According to HISS, an interstitial O₂ molecule in a-InZnO with In:Zn = 1:2 (remark: a learned potential made the glass; not checked against measurements, and a related check on crystals missed) has a spread (standard deviation) of the effective U across sites neighbouring voids of 0.68 eV.